{"formula": "Zn3Pt12Ti", "sg": "P4/mmm", "xc": "r²SCAN", "avg. Im ε_inter for λ from 800 to 2500 nm": 43}
{"formula": "Tm2HoDyN4", "sg": "P2/m", "xc": "r²SCAN", "shortest Tm–N bond length [Å]": 2.40, "shortest Ho–N bond length [Å]": 2.42, "shortest Dy–N bond length [Å]": 2.43}
{"formula": "NiCa2SbO6", "sg": "P-1", "xc": "r2SCAN+U", "C44 [GPa]": 97.7, "C55 [GPa]": 79.8, "C66 [GPa]": 64.8, "C14 [GPa]": 2.8, "C15 [GPa]": -9.7, "C16 [GPa]": -19.1}
{"formula": "Y6Pt13Ga4", "sg": "Im-3m", "xc": "r²SCAN", "C_abs/V of a small sphere in water (400–700 nm) [μm²/μm³]": 15, "C_abs/V of a small sphere in water (700–1350 nm) [μm²/μm³]": 4.4}